MACE-MPA-0 (machine-learned potential) gives the neutral point defect Co$_{\mathrm{Sn}}$ in CoPt$_{6}$Sn (P4/mmm, #123) (32-atom supercell, referenced to the pure elements) a defect formation energy of 1.31 eV.
MACE-MPA-0 (machine-learned potential) predicts that a neutral I-on-Te antisite in CoTeI (Pmmn) (24-atom cell, from the pure elements) (remark: doubtful: it includes the strain energy of another functional's geometry) has a defect formation energy of 0.67 eV.
DFT-PBEsol gives the neutral point defect Sb$_{\mathrm{Pd}}$ (site 2 of 2) in Pd$_{6}$InSb (P$\bar{6}$m2, #187) (24-atom supercell, referenced to the pure elements) a defect formation energy of 0.65 eV.
DFT-HSE06 gives a neutral Se vacancy (site 4 of 7) in Cd6Zn2SSe7 (P3m1) (48-atom cell, from the pure elements) (remark: doubtful: it includes the strain energy of another functional's geometry) a defect formation energy of 2.89 eV.
DFT-HSE06 predicts that the neutral point defect Vac$_{\mathrm{Si}}$ (site 2 of 5) in Ge$_{2}$Si$_{9}$C (Cm, #8) (48-atom supercell, referenced to the pure elements) (remark: doubtful: it includes the strain energy of another functional's geometry) has a defect formation energy of 3.09 eV.
optB88-vdW predicts that a neutral In vacancy in PdIn2 (I4/mcm) (24-atom cell, In-rich) (remark: doubtful: it includes the strain energy of another functional's geometry) has a defect formation energy of 0.94 eV.
SevenNet-0 (machine-learned potential) gives the neutral point defect O$_{\mathrm{i}}$ in Cs$_{3}$AuO (P6$_{3}$/mmc, #194) (30-atom supercell, referenced to the pure elements) a defect formation energy of -0.79 eV.
DFT (LDA) predicts that the neutral point defect Ni$_{\mathrm{Sc}}$ in Sc$_{2}$NiAl$_{8}$ (P4/mmm, #123) (44-atom supercell, referenced to the pure elements) (remark: doubtful: it includes the strain energy of another functional's geometry) has a defect formation energy of 2.02 eV.
r2SCAN+D4 predicts that the neutral point defect Vac$_{\mathrm{Se}}$ (site 1 of 5) in In$_{5}$Ga$_{3}$Te$_{3}$Se$_{5}$ (P1, #1) (32-atom supercell, referenced to the pure elements) has a defect formation energy of 2.65 eV.
PET-MAD-S 1.6 (machine-learned potential) predicts that the neutral point defect Vac$_{\mathrm{Ti}}$ in HfTi$_{3}$C$_{2}$ (P$\bar{3}$m1, #164) (36-atom supercell, referenced to the pure elements) has a defect formation energy of 4.61 eV.
PET-OMat-S (machine-learned potential) predicts that the neutral point defect Ni$_{\mathrm{Co}}$ (next to 5 Co, 3 Ge, 3 Ni and 2 Si) in Co$_{3}$NiSiGe (Pmn2$_{1}$, #31) (24-atom supercell, referenced to the pure elements) has a defect formation energy of -0.18 eV.
MACE-MPA-0 (machine-learned potential) predicts that the neutral point defect O$_{\mathrm{i}}$ in Cd$_{5}$S$_{2}$Se$_{3}$ (C2, #5) (40-atom supercell, referenced to the pure elements) has a defect formation energy of -0.23 eV.